GGA-PBEsol run on Zn4Sc3 [#139] finished: frequency of the lowest Γ-point optical mode (negative values denote imaginary frequencies) = 77.53 1/cm
SevenNet-l3i5 (machine-learned potential) run on Mn2O3 [#148], -2% biaxial strain in the (0001) plane (remark: doubtful) finished: frequency of the lowest Γ-point optical mode (negative values denote imaginary frequencies) = 48.37 1/cm
rVV10 run on CBrN [P4/nmm] finished: frequency of the lowest Γ-point optical mode (negative values denote imaginary frequencies) = 60.01 1/cm
GGA-PBEsol run on Li3GaN2 [Ia-3], -3% biaxial strain in the (110) plane finished: frequency of the lowest Γ-point optical mode (negative values denote imaginary frequencies) = 153.5 1/cm, average electronic part of the relative permittivity = 5.069, direction-averaged n(0) = 2.251
r²SCAN run on ordered Hf0.5Zr0.5Ag4 [#12] finished: frequency of the lowest Γ-point optical mode (negative values denote imaginary frequencies) = 54.19 1/cm
GGA-PBEsol run on CdHgMgS3 [#156], on the lattice of MgHgZnS3 finished: frequency of the lowest Γ-point optical mode (negative values denote imaginary frequencies) = 14.05 1/cm
GGA-PBEsol run on Al2GaP3 [#156] finished: frequency of the lowest Γ-point optical mode (negative values denote imaginary frequencies) = 78.49 1/cm, average electronic part of the relative permittivity = 9.062, direction-averaged n(0) = 3.010, birefringence Δn (n_e − n_o) = -0.015
HSE run on NbPt2 [Fd-3m] finished: frequency of the lowest Γ-point optical mode (negative values denote imaginary frequencies) = -69.04 1/cm